First-principles data

Compound & Case & Theory & Remark & Nearest O neighbour distance from the B solute [Å] & Bader charge of solute B [e] & Volume of the Voronoi polyhedron around the B solute [Å3] \\
\hline
B substituting for Si at the metastable form of the coincidence interface of tetragonal MoSi2(110) with O-terminated α-quartz SiO2(0001) & preferred site, area per solute 1.59 nm², surface cell ratio 9:7, relative rotation 19°, residual SiO₂ strain 4.4% / 4% & r2SCAN & an idealized interface, with no sites tried inside the SiO2; the partner has distorted; the clean interface may be only metastable; the host has moments that may be an artifact & 1.30 & 0.79 & 15.9 \\